Simulation summary

Compound & Symmetry & System & Theory & Remark & Result \\
\hline
(010)-oriented Al9Mn2 surface & P2_1/c & Al termination above MnAl & r2SCAN & - & work function Φ 4.2 eV \\
(112)-oriented ordered SrAu2Ge1.5Si0.5 surface & P-4m2 & AuGe termination above Sr2Au2GeSi & r2SCAN & - & outward relaxation of surface Ge atoms relative to the slab center 0.15 Å; outward relaxation of surface Au atoms relative to the slab center -0.45 Å \\
orthorhombic ZnGeN2 & Pna21 & - & r2SCAN with HSE06 band edges & - & p-type pinning level above the valence band edge 1.22 eV; n-type doping limit below the CBM -0.03 eV \\
Cu2AgPSe4 & I-42m & Mg on the Cu site (MgCu), under the most favorable growth conditions for the defect & r2SCAN with HSE06 band edges & further charges may be stable & formation energy (charge +1, Fermi level at VBM) 0.47 eV; formation energy (charge 0, Fermi level at VBM) 1.71 eV \\
In3AlN4 & Cm & N vacancy, site 2a at 0.43 0 0.1, in equilibrium with the phases into which the crystal would decompose & r2SCAN with HSE06 band edges & further charges may be stable & defect formation energy E^f for a mid-gap Fermi level -0.02 eV \\
Ga7Se10 & R32 & interstitial H atom (H_i) & HSE06 & - & (-1/+1) transition level above the valence band 1.97 eV; (-1/+1) transition level below the conduction band 0.58 eV \\
(110)-oriented β-ZnB4O7 surface & - & BO termination above 3 O & r2SCAN & - & surface energy γ 0.6 J/m² \\
(110)-oriented TaHfC2 surface & P4/mmm & TaHfC2 termination above TaHfC2 & r2SCAN & - & outward relaxation of surface Hf atoms relative to the slab center -0.04 Å; outward relaxation of surface Ta atoms relative to the slab center -0.18 Å; outward relaxation of surface C atoms relative to the slab center 0.01 Å \\
CoNb4S8 & P63/mmc & (10-11) surface, ending in half a plane of S over 2 S and 4 Nb & r2SCAN & - & work function Φ 5.3 eV \\
Heusler SnTiCo2 & Fm-3m & neutral Ti-site vacancy (VTi), Ti-rich chemical potentials & r2SCAN & ends as Co on Ti's site beside a vacancy of Co & formation energy before relaxation 3.95 eV; change in total magnetic moment -1.6 μB \\
(01-12)-oriented Hf8C4N surface & R-3m & Hf4C2N termination above Hf4C2 & r2SCAN & - & work function Φ 3.5 eV \\
(010)-oriented CsNH4O surface & P2_1/c & H termination above N, from the bulk band edges & HSE06 & - & valence band maximum below the vacuum level 5.7 eV \\
cubic perovskite SrSiO3 & - & Co on the Sr site (CoSr), under the most favorable growth conditions for the defect & r2SCAN with HSE06 band edges & further charges may be stable & defect formation energy E^f for a mid-gap Fermi level 1.91 eV \\
AlK3P2 & P-1 & Si on the Al site (SiAl), Wyckoff position 2i (0.34, 0.61, 0.99) & r2SCAN+rVV10 with HSE06 band edges & further charges may be stable & (0/+1) donor level above the valence band 1.27 eV; (0/+1) donor level below the conduction band 0.13 eV \\
(001)-oriented InZn2AgTe4 surface & I-42m & half a layer of Zn termination above 2 Te, from the bulk band edges & HSE06 & - & valence band maximum below the vacuum level 5.3 eV \\
(001)-oriented HgCs3Br5 surface & Pnma & Br termination above Br and 2 Cs, from the bulk band edges & HSE06 & - & valence band maximum below the vacuum level 7.2 eV \\